First-principles data

At the r²SCAN level, LaN$_{2}$Ti in R-3m shows a N(E) within ~0.2 eV of E$_{F}$ of 0.298 states/eV per atom, a Fermi velocity averaged over the Fermi surface of 6.329 10⁵ m/s, an isotropically averaged Drude plasma energy of 5.185 eV, a Drude plasma frequency for light polarized in the basal plane of 5.203 eV, a c-axis unscreened plasma energy of 5.148 eV and a directionally averaged resistivity–mean free path product of 12.55 10⁻¹⁶ Ω m².